First-principles data

* SiO2/4H-SiC (polar faces), C atom (bonded to 1 P at 1.80 Å and 3 Si at 1.91 to 1.92 Å; bonded to the added P; 1.4 Å into the 4H-SiC from the interface at the Si face (0001) of 4H-SiC) at a Si dangling bond (backed by three C) with P in place of the Si (charge +1; spin moment 1 μB; 0.9 Å into the 4H-SiC from the interface at the Si face (0001) of 4H-SiC) in a stack: DFT-HSE06 (remark: one small model of the interface) intrinsic-atomic-orbital (IAO) charge of C (ground state) -1.00 e